Simulation summary

Calculations on YSrF$_{5}$ [C2/c] with r²SCAN (remark: has imaginary modes) yield a softest phonon mode frequency (negative if unstable) of -18 cm⁻¹, a frequency of the highest phonon mode of 512 cm⁻¹ and an ω$_{LO}$,max at Γ of 512 cm⁻¹.
Calculations on Cs2TeO3 [P321] with r2SCAN+rVV10 (remark: has imaginary modes) yield a softest phonon mode frequency (negative if unstable) of -14 cm⁻¹, a frequency of the highest phonon mode of 769 cm⁻¹ and an ω$_{LO}$,max at Γ of 768 cm⁻¹.
Calculations on Pd$_{2}$CuF$_{6}$ [P4$_{2}$/mnm] with r²SCAN (remark: has imaginary modes) yield a softest phonon mode frequency (negative if unstable) of -64 cm⁻¹, a frequency of the highest phonon mode of 501 cm⁻¹ and an ω$_{LO}$,max at Γ of 501 cm⁻¹.
Calculations on CoBi$_{2}$O$_{6}$ [P321] with r2SCAN+U (remark: has imaginary modes) yield a softest phonon mode frequency (negative if unstable) of -281 cm⁻¹.
Calculations on Pt$_{2}$SrBa$_{3}$O$_{9}$ [P$\bar{3}$m1] with r²SCAN (remark: has imaginary modes) yield a softest phonon mode frequency (negative if unstable) of -86 cm⁻¹.
With r²SCAN, we obtain for IrTiCaO$_{6}$ [P$\bar{3}$1c] (remark: has imaginary modes) a softest phonon mode frequency (negative if unstable) of -56 cm⁻¹ and a frequency of the highest phonon mode of 712 cm⁻¹.
Calculations on CuNiF5 [P-1] with r2SCAN+U (remark: has imaginary modes) yield a softest phonon mode frequency (negative if unstable) of -47 cm⁻¹.
Calculations on NaTb(SO$_{4}$)$_{2}$·H$_{2}$O [P3$_{1}$21] with r²SCAN (remark: has imaginary modes) yield a softest phonon mode frequency (negative if unstable) of -145 cm⁻¹, a frequency of the highest phonon mode of 3805 cm⁻¹ and an ω$_{LO}$,max at Γ of 3805 cm⁻¹.
With r²SCAN, we obtain for CuAl(SO4)2 [C2/m] (remark: has imaginary modes) a softest phonon mode frequency (negative if unstable) of -63 cm⁻¹, a frequency of the highest phonon mode of 1280 cm⁻¹ and an ω$_{LO}$,max at Γ of 1280 cm⁻¹.
Calculations on tetragonal SrHfO3 [I4/mcm] with r²SCAN (remark: has imaginary modes) yield a softest phonon mode frequency (negative if unstable) of -74 cm⁻¹ and a frequency of the highest phonon mode of 830 cm⁻¹.
With r2SCAN+rVV10, we obtain for MoCuTeO$_{6}$ [P$\bar{4}$2$_{1}$m] (remark: has imaginary modes) a softest phonon mode frequency (negative if unstable) of -95 cm⁻¹, a frequency of the highest phonon mode of 977 cm⁻¹ and an ω$_{LO}$,max at Γ of 975 cm⁻¹.
Calculations on CrMg$_{2}$F$_{6}$ [P4$_{2}$/mnm] with r2SCAN+U (remark: has imaginary modes) yield a softest phonon mode frequency (negative if unstable) of -96 cm⁻¹, a frequency of the highest phonon mode of 600 cm⁻¹ and an ω$_{LO}$,max at Γ of 600 cm⁻¹.
With r2SCAN+U, we obtain for Mo$_{2}$InYO$_{8}$ [P$\bar{3}$m1] (remark: has imaginary modes) a softest phonon mode frequency (negative if unstable) of -65 cm⁻¹ and a frequency of the highest phonon mode of 970 cm⁻¹.
Calculations on CaCuTi(PO4)3 [R3c] with r²SCAN (remark: has imaginary modes) yield a softest phonon mode frequency (negative if unstable) of -25 cm⁻¹, a frequency of the highest phonon mode of 1208 cm⁻¹ and an ω$_{LO}$,max at Γ of 1208 cm⁻¹.
With r²SCAN, we obtain for BiLaBa$_{2}$O$_{6}$ [I4/m] (remark: has imaginary modes) a softest phonon mode frequency (negative if unstable) of -62 cm⁻¹ and a frequency of the highest phonon mode of 659 cm⁻¹.
With r²SCAN, we obtain for BaSiH$_{6}$ [R$\bar{3}$m] (remark: has imaginary modes) a softest phonon mode frequency (negative if unstable) of -192 cm⁻¹ and a frequency of the highest phonon mode of 1911 cm⁻¹.
Calculations on Sr$_{5}$As$_{3}$F [I4/mcm] with r2SCAN+rVV10 (remark: has imaginary modes) yield a softest phonon mode frequency (negative if unstable) of -24 cm⁻¹, a frequency of the highest phonon mode of 329 cm⁻¹ and an ω$_{LO}$,max at Γ of 327 cm⁻¹.
With r2SCAN+rVV10, we obtain for PaRbS$_{3}$ [Pm$\bar{3}$m] (remark: has imaginary modes) a softest phonon mode frequency (negative if unstable) of -30 cm⁻¹, a frequency of the highest phonon mode of 443 cm⁻¹ and an ω$_{LO}$,max at Γ of 415 cm⁻¹.
Calculations on K2Ce(PO4)2 [I41/amd] with r²SCAN (remark: has imaginary modes) yield a softest phonon mode frequency (negative if unstable) of -50 cm⁻¹ and a frequency of the highest phonon mode of 1142 cm⁻¹.
With r²SCAN, we obtain for TiBaGeO$_{5}$ [C2/c] (remark: has imaginary modes) a softest phonon mode frequency (negative if unstable) of -167 cm⁻¹ and a frequency of the highest phonon mode of 848 cm⁻¹.
Calculations on LiScSi2O6 [C2/c] with r²SCAN (remark: has imaginary modes) yield a softest phonon mode frequency (negative if unstable) of -28 cm⁻¹, a frequency of the highest phonon mode of 1166 cm⁻¹ and an ω$_{LO}$,max at Γ of 1166 cm⁻¹.
Calculations on dhcp La with r²SCAN (remark: has imaginary modes) yield a softest phonon mode frequency (negative if unstable) of -13 cm⁻¹ and a frequency of the highest phonon mode of 99 cm⁻¹.
With r²SCAN, we obtain for K3Sn(HF2)F6 [C2/c] (remark: has imaginary modes) a softest phonon mode frequency (negative if unstable) of -27 cm⁻¹, a frequency of the highest phonon mode of 1698 cm⁻¹ and an ω$_{LO}$,max at Γ of 1698 cm⁻¹.
With r²SCAN, we obtain for Sr2GeO4 [Pnma] (remark: has imaginary modes) a softest phonon mode frequency (negative if unstable) of -82 cm⁻¹, a frequency of the highest phonon mode of 860 cm⁻¹ and an ω$_{LO}$,max at Γ of 860 cm⁻¹.